Simulation summary

With PBEsol, we obtain for the Mn-Al compound Mn₃Al₅ (Cmmm, No. 65) (under biaxial strain of -1.5% in the (001) plane) a longest Mn–X distance (X = first-shell neighbor) of 2.755 Å and an out-of-plane strain normal to (001) of 1.212 %.